Simulation summary

amorphous InGaZnO4, Ga atom (bonded to 5 O; 2.86 Å from the defect) at interstitial H (charge +1; as a hydroxyl; nearest metals Zn at 2.2 Å, In at 2.6 Å, Ga at 2.7 Å, In at 2.8 Å and Ga at 2.9 Å) by LAK on r²SCAN geometries (remark: such values missed their lab check; a learned potential made the glass) => ⁷¹Ga quadrupolar coupling constant C_Q -11.7 MHz